First-principles data

Al1 Ca1 Cu3 Si1 (P2/m, #10) by r2SCAN → mean energy for a set of vacant lattice sites 1.18 eV
Cu2 Mg1 Zr2 (P4/mbm, #127) by PBEsol → mean energy for a set of vacant lattice sites 1.69 eV
Ag3 Al2 Ba1 (Cmcm, #63) by r2SCAN → mean energy for a set of vacant lattice sites 1.15 eV
Ni2 Si2 Th1 (I4/mmm, #139) by r2SCAN → mean energy for a set of vacant lattice sites 2.09 eV